Calculated properties

orthorhombic O48Pb15ZnZr16 in Imm2, orthorhombic was studied in HSE06 hybrid DFT (remark: with spin-orbit coupling), where its energy above the convex hull of competing phases equals 75 meV atom⁻¹.

Ta2Nb3C4 in C2/m was studied in r2SCAN meta-GGA, where its energy above the convex hull of competing phases equals 20 meV atom⁻¹, its cohesive energy equals 7.98 eV per atom and its Fermi-level density of states equals 0.35 per eV per atom.

Within r2SCAN+rVV10, tetragonal AgInPo4Zn2 in I-42m, tetragonal (remark: with spin-orbit coupling) is found to have an energy above the convex hull of competing phases of 46 meV atom⁻¹.

Within HSE06+D3, orthorhombic PPtS in Pbcn, orthorhombic (remark: with spin-orbit coupling) is found to have an energy above the convex hull of competing phases of 33 meV atom⁻¹.

Within r2SCAN+rVV10, PbY2Te4 in Pnma (remark: with spin-orbit coupling) is found to have an energy above the convex hull of competing phases of 42 meV atom⁻¹.

monoclinic Al2Pd13 in C2/m, monoclinic was studied in r2SCAN meta-GGA, where its energy above the convex hull of competing phases equals 15 meV atom⁻¹ and its Fermi-level density of states equals 1.02 per eV per atom.

Within r2SCAN meta-GGA, tetragonal Cu2Sn in P4/nmm, tetragonal (remark: with spin-orbit coupling) is found to have an energy above the convex hull of competing phases of 41 meV atom⁻¹.

Within r2SCAN meta-GGA, Ag8Hg3MnGe4O16 in Imm2 (remark: with spin-orbit coupling) is found to have an energy above the convex hull of competing phases of 107 meV atom⁻¹.

KInTe2 in I4/mcm was studied in r2SCAN+rVV10, where its energy above the convex hull of competing phases equals -93 meV atom⁻¹.

Ag8Hg7MoSb8Se16 in P1 was studied in r2SCAN+rVV10 (remark: with spin-orbit coupling), where its energy above the convex hull of competing phases equals 167 meV atom⁻¹.

Within HSE06 hybrid DFT, monoclinic BiCaO3 in P2_1/c, monoclinic (remark: with spin-orbit coupling) is found to have an energy above the convex hull of competing phases of 43 meV atom⁻¹.

Within r2SCAN meta-GGA, cubic BiLiRh2 in Fm-3m, cubic (remark: with spin-orbit coupling) is found to have an energy above the convex hull of competing phases of 42 meV atom⁻¹.

Within r2SCANh, rhombohedral Bi7Cd16GaO48Sb8 in R3, rhombohedral (remark: with spin-orbit coupling) is found to have an energy above the convex hull of competing phases of 57 meV atom⁻¹.

monoclinic CrTe5 in P2/m, monoclinic was studied in r2SCAN+rVV10 (remark: with spin-orbit coupling), where its energy above the convex hull of competing phases equals 52 meV atom⁻¹.

hexagonal OsPZr in P-62m, hexagonal was studied in r2SCAN+rVV10 (remark: with spin-orbit coupling), where its energy above the convex hull of competing phases equals 37 meV atom⁻¹.

orthorhombic AlBiO3 in Pcca, orthorhombic was studied in r2SCAN meta-GGA (remark: with spin-orbit coupling), where its energy above the convex hull of competing phases equals 51 meV atom⁻¹.

Within r2SCAN meta-GGA, hexagonal AsCuPb in P-6m2, hexagonal (remark: with spin-orbit coupling) is found to have an energy above the convex hull of competing phases of 48 meV atom⁻¹.

Cu2CdSnTe4 in I-42m was studied in HSE06 hybrid DFT, where its energy above the convex hull of competing phases equals -8 meV atom⁻¹.

orthorhombic Bi3InO6 in Cmc2_1, orthorhombic was studied in HSE06 hybrid DFT (remark: with spin-orbit coupling), where its energy above the convex hull of competing phases equals 107 meV atom⁻¹.

Heusler AlAu2Sc was studied in r2SCAN+rVV10 (remark: with spin-orbit coupling), where its energy above the convex hull of competing phases equals 36 meV atom⁻¹.

monoclinic Bi16O40SnZr7 in Cm, monoclinic was studied in r2SCANh (remark: with spin-orbit coupling), where its energy above the convex hull of competing phases equals 86 meV atom⁻¹.

Within HSE06 hybrid DFT, monoclinic BiInO4 in P2/c, monoclinic (remark: with spin-orbit coupling) is found to have an energy above the convex hull of competing phases of 69 meV atom⁻¹.

Within r2SCAN meta-GGA, CsCl-type AuY (remark: with spin-orbit coupling) is found to have an energy above the convex hull of competing phases of 54 meV atom⁻¹.

Within r2SCAN+rVV10, hexagonal AgBiNa in P-6m2, hexagonal (remark: with spin-orbit coupling) is found to have an energy above the convex hull of competing phases of 76 meV atom⁻¹.